Task: estimate the DFT (PBEsol) result for RuPtCoAl3 (P4mm, #99) (+1.5% biaxial strain in the (001) plane).
Answer: electronic density of states near the Fermi level (within about 0.2 eV) 0.336 states/eV per atom, spin polarisation in the vicinity of the Fermi level 4.21 %, largest on-site spin moment 0.350 μ_B, E_strained − E_unstrained 6.030 meV per atom and ⟨σ_∥⟩ (tension positive) 5.119 GPa

Task: estimate the mBEEF result for ordered ScAs0.5Sb0.5 (R-3m, #166) (+0.75% biaxial strain in the (10-10) plane).
Answer: electronic density of states near the Fermi level (within about 0.2 eV) 0.154 states/eV per atom and average v_F 6.534 10⁵ m/s

Task: estimate the vdW-DF-C09 result for IrNiCu3Al5 (P4mm, #99).
Answer: electronic density of states near the Fermi level (within about 0.2 eV) 0.302 states/eV per atom

Q: What does r2SCAN meta-GGA give for Hf6RhGa2 (P-62m, #189) (on the lattice of Hf6RhSn2)?
A: The electronic density of states near the Fermi level (within about 0.2 eV) is 0.982 states/eV per atom.